DFT results

With RS-DDH, we obtain for CoCu3C6N6 (P-31m) (on the lattice of CoAg3C6N6) a calculated band gap of 4.9 eV.